{"formula": "Ir(cyclo[CCHCHCHCH])(C2H4)2 adsorbed on Ir(100)", "xc": "RPBE//rev-vdW-DF2", "remark": "the same calculation in rev-vdW-DF2 missed its lab check; an adsorbate's ring lies on the surface, and has nearly left its metal", "formation energy (against Ir(s), CH4(g) and H2(g)) [eV]": 9.73}
{"formula": "interstitial C near the interface of nitrided SiO2 on the polar faces of 4H-SiC", "case": "2.2 Å into the amorphous SiO2 from interface 2, the C face, (000-1), of 4H-SiC against nitrided SiO2, bonded to 1 O + 1 Si at charge +2, bonded to 1 O + 2 Si at charge -2, Fermi level at the VBM of 4H-SiC, against graphite", "xc": "HSE06", "remark": "one site in one model; includes a wider rearrangement of the stack; not converged with the cell's size; not checked against measurements", "formation energy (charge +2) [eV]": 2.22}
{"formula": "V_As near the In0.5Al0.5As/In0.5Ga0.5As(001) interface, with the In0.5Al0.5As pseudomorphic", "case": "6.6 Å into the In0.5Ga0.5As from interface 1, at a site bonded to 2 Ga + 2 In, Fermi level at the VBM of In0.5Ga0.5As, against grey As", "xc": "r2SCAN", "remark": "one site in one model; the defect moves or rebonds away from this site; not converged with the cell's size; not checked against measurements", "formation energy (charge -3) [eV]": 4.86}
{"formula": "Al/Ru-terminated RuAl(110) with adsorbed NH2", "xc": "RPBE//rev-vdW-DF2", "remark": "the same calculation in rev-vdW-DF2 missed its lab check", "formation energy (against NH3(g) and H2(g)) [eV]": -0.15}